First-principles data

Q: What does r²SCAN+U give for Li2TlMnCl8 in P-1?
A: The thallium 6s occupation number per atom is 1.0, the occupied Tl 6s band centre relative to the VBM is -5.98 eV, the thallium 6p occupation number per atom is 1.3, the manganese 3d occupation number per atom is 5.0, the occupied Mn 3d band centre relative to the VBM is -3.54 eV and the chlorine 3p occupation number per atom is 5.5.

Q: What does r²SCAN+rVV10 give for Rb3Ag2CaBr9 in No. 164?
A: The rubidium 4p occupation number per atom is 6.0, the Rb 4p-band center vs. EF (occupied states) is -10.04 eV, the silver 4d occupation number per atom is 9.6, the Ag 4d-band center vs. EF (occupied states) is -3.77 eV, the bromine 4p occupation number per atom is 5.6 and the Br 4p-band center vs. EF (occupied states) is -1.95 eV.

Q: What does r²SCAN give for ScAu4In in No. 12?
A: The scandium 3d occupation number per atom is 1.9, the Sc 3d-band center vs. EF (occupied states) is -2.75 eV, the gold 5d occupation number per atom is 9.6, the Au 5d-band center vs. EF (occupied states) is -4.80 eV, the indium 5s occupation number per atom is 1.4 and the In 5s-band center vs. EF (occupied states) is -5.83 eV.

Task: estimate the r²SCAN result for Ti2NbAlB8 in No. 191.
Answer: titanium 3d occupation number per atom 2.9, Ti 3d-band center vs. EF (occupied states) -3.34 eV, niobium 4d occupation number per atom 4.1, Nb 4d-band center vs. EF (occupied states) -4.52 eV, aluminum 3p occupation number per atom 1.4 and Al 3p-band center vs. EF (occupied states) -8.45 eV

Q: What does r²SCAN+rVV10 give for CeYGeCl2 in No. 156?
A: The cerium 5d occupation number per atom is 1.8, the occupied Ce 5d band centre relative to the VBM is -2.98 eV, the cerium 4f occupation number per atom is 1.2, the occupied Ce 4f band centre relative to the VBM is -0.13 eV, the yttrium 4d occupation number per atom is 1.7 and the occupied Y 4d band centre relative to the VBM is -2.73 eV.

Task: estimate the r²SCAN result for Zr3Ir2PtZn3 in P-62m.
Answer: zinc 3d occupation number per atom 9.9 and Zn 3d-band center vs. EF (occupied states) -7.28 eV

Task: estimate the r²SCAN result for La2IrAu in P21/m.
Answer: lanthanum 5d occupation number per atom 2.2, La 5d-band center vs. EF (occupied states) -2.47 eV, lanthanum 4f occupation number per atom 0.2, La 4f-band center vs. EF (occupied states) -2.13 eV, iridium 5d occupation number per atom 8.1 and Ir 5d-band center vs. EF (occupied states) -2.33 eV

Task: estimate the r²SCAN result for Sr4SnP in No. 123.
Answer: tin 5s occupation number per atom 1.7, Sn 5s-band center vs. EF (occupied states) -7.12 eV, tin 5p occupation number per atom 4.5, Sn 5p-band center vs. EF (occupied states) -1.58 eV, phosphorus 3p occupation number per atom 4.9 and P 3p-band center vs. EF (occupied states) -2.85 eV

Q: What does r²SCAN give for Y2Zn3In in Fmmm?
A: The yttrium 4d occupation number per atom is 2.4, the Y 4d-band center vs. EF (occupied states) is -1.93 eV, the zinc 3d occupation number per atom is 9.9, the Zn 3d-band center vs. EF (occupied states) is -7.31 eV, the indium 5s occupation number per atom is 1.3 and the In 5s-band center vs. EF (occupied states) is -6.05 eV.

Q: What does r²SCAN+U give for SrFeF5 in P21/c?
A: The iron 3d occupation number per atom is 5.5, the occupied Fe 3d band centre relative to the VBM is -5.11 eV, the fluorine 2p occupation number per atom is 5.7 and the occupied F 2p band centre relative to the VBM is -2.09 eV.

Task: estimate the r²SCAN+rVV10 result for C20H10F2N2O2 in No. 14.
Answer: nitrogen 2p occupation number per atom 3.5, occupied N 2p band centre relative to the VBM -6.65 eV, fluorine 2p occupation number per atom 5.2 and occupied F 2p band centre relative to the VBM -6.98 eV

Task: estimate the r²SCAN result for BiPt2O6 in No. 162.
Answer: oxygen 2p occupation number per atom 4.9 and O 2p-band center vs. EF (occupied states) -3.89 eV